compound & space group & functional & compression modulus [GPa] \\
\hline
Mg2NbO3 & #12 & CHGNet 0.3.0 (machine-learned potential) & 200 \\
CaY2Pt3 & P4/mmm & GGA-PBEsol & 97 \\
K2NbBiO6 & Fm-3m & GGA-PBEsol & 148 \\
LuH2Se2Cl & #11 & GGA-PBEsol & 19 \\
TaFeCoPb & #216 & HSE & 119 \\
Cs2CrF5 & #123 & MACE-MPA-0+D3(BJ) (machine-learned potential) & 22 \\
Mg2ZrN2 & #164 & PET-OMAD-S (machine-learned potential) & 103 \\
Y2Ag3 & I4/mmm & GAM & 58 \\
Y3ScS6 & #8 & HSE06+D3(BJ) & 45 \\
Ta2WNbC2 & #6 & GGA-PBEsol & 276 \\
SnGe3Se3Te & #6 & rVV10 & 26 \\
AsSeBr & P21/m & PET-MAD-S 1.6+D3(BJ) (machine-learned potential) & 19 \\